Computed values

* C8H8N2O3 [P-1]: r2SCAN + SOC magnitude of the valence-band spin splitting 0.00 meV, linear-in-k valence-band spin-splitting parameter 0.00 eV Å, CB spin splitting 0.00 meV, conduction-band spin-splitting coefficient α 0.00 eV Å